DFT results

| compound | symmetry | system | functional | remark | result |
|---|---|---|---|---|---|
| PbSi3C2Ge2 | P3m1 | P = 4 GPa | rev-vdW-DF2 | doubtful: the k-mesh, or the interpolation on it, may be too coarse | DOS near E_F (about ±0.2 eV) 0.172 states/eV per atom |
| C15 HfV2 | - | ε_biax = +2% in the (001) plane, all other strains zero | DFT-LDA | - | DOS near E_F (about ±0.2 eV) 2.256 states/eV per atom |
| Ga3AlAsSb3 | P3m1 | ε_biax = -1% in the (10-10) plane | GGA-PBE | - | DOS near E_F (about ±0.2 eV) 0.039 states/eV per atom; E(ε) − E(0) 2.022 meV per atom; avg. in-plane stress (+ = tension) -1.083 GPa |
| TaPtS3Se | - | nanosheet, -1% in-plane biaxial strain | GGA-PBEsol | - | DOS near E_F (about ±0.2 eV) 0.602 states/eV per atom; E(ε) − E(0) 2.296 meV per atom; average in-plane stress (tensile positive) -0.983 N/m |
| Pb2RuNbO6 | P4/mmm | - | GGA-PBE | - | DOS near E_F (about ±0.2 eV) 0.280 states/eV per atom; spin polarization near the Fermi level -50.37 %; maximum spin magnetic moment on a single atom 0.834 μ_B |
| Co4Ni3Cu | Pmmm | P = 6 GPa | AM05 | - | DOS near E_F (about ±0.2 eV) 1.168 states/eV per atom; spin polarization near the Fermi level -70.79 %; maximum spin magnetic moment on a single atom 1.581 μ_B |
| Co2PdSi6 | P-3m1 | - | r²SCAN | - | DOS near E_F (about ±0.2 eV) 0.239 states/eV per atom |
| Mn2OTe | P3m1 | - | GGA-PBE | doubtful | DOS near E_F (about ±0.2 eV) 0.535 states/eV per atom |
| MnFe2 | Fmmm | - | LAK | - | DOS near E_F (about ±0.2 eV) 0.724 states/eV per atom; ⟨v_F⟩ 3.999 10⁵ m/s; spin polarization near the Fermi level -55.40 %; maximum spin magnetic moment on a single atom 3.220 μ_B |
| Si3GeSn2 | Imm2 | - | GGA-PBE | - | DOS near E_F (about ±0.2 eV) 0.086 states/eV per atom |
| LaPdIn2 | Cmmm | with the lattice vectors of LaNiIn2 | revPBE | - | DOS near E_F (about ±0.2 eV) 0.674 states/eV per atom |
| Ti3NbC4 | P-43m | +1% strain applied along the [110] axis | r²SCAN | - | DOS near E_F (about ±0.2 eV) 0.390 states/eV per atom |
| Ni3Cu3Sn2 | Amm2 | ε_biax = +3.6% in the (001) plane, all other strains zero | GGA-PBE | - | DOS near E_F (about ±0.2 eV) 0.573 states/eV per atom |
| WNbO4 | Cmmm | on the lattice of WTiO4 | GGA-PBE | - | DOS near E_F (about ±0.2 eV) 0.533 states/eV per atom |
| Sc4HgPb | P-6m2 | - | GGA-PBEsol | - | DOS near E_F (about ±0.2 eV) 1.401 states/eV per atom |
| VPtNi | C2/c | ε_biax = +2.4% in the (001) plane | GGA-PBE | - | DOS near E_F (about ±0.2 eV) 0.781 states/eV per atom |
| ScV2CoH6 | Amm2 | - | r²SCAN+rVV10 | - | DOS near E_F (about ±0.2 eV) 0.428 states/eV per atom |
| TaW2Mo3 | Pm | - | GGA-PBE | - | DOS near E_F (about ±0.2 eV) 0.452 states/eV per atom |
| ZrTiNbN3 | P3m1 | +5.4% [11-20]/[0001] shear strain | GGA-PBEsol | - | DOS near E_F (about ±0.2 eV) 0.398 states/eV per atom; E(ε) − E(0) 20.03 meV per atom; tangential stress 11.55 GPa |
| TaNbAsP | Imm2 | - | rev-vdW-DF2 | - | DOS near E_F (about ±0.2 eV) 0.153 states/eV per atom; ⟨v_F⟩ 3.279 10⁵ m/s |
| CuInO2 | P4mm | P = 4 GPa | GGA-PBEsol | - | DOS near E_F (about ±0.2 eV) 0.294 states/eV per atom; ⟨v_F⟩ 5.673 10⁵ m/s |
| Ag | Fm-3m | - | r²SCAN | - | DOS near E_F (about ±0.2 eV) 0.262 states/eV per atom; ⟨v_F⟩ 14.64 10⁵ m/s |
| BaPd2SbBi | Pmm2 | - | DFT-LDA | - | DOS near E_F (about ±0.2 eV) 0.559 states/eV per atom |
| BeCo | Pm-3m | - | r²SCAN | - | DOS near E_F (about ±0.2 eV) 0.867 states/eV per atom; ⟨v_F⟩ 3.478 10⁵ m/s; spin polarization near the Fermi level -77.87 %; maximum spin magnetic moment on a single atom 0.794 μ_B |